Computed values

Task: estimate the DFT-HSE06 result for C-type AlP3O9 in Cc, No. 9.
Answer: calculated smallest direct gap 8.01 eV and calculated band-gap energy (incl. SOC) 7.99 eV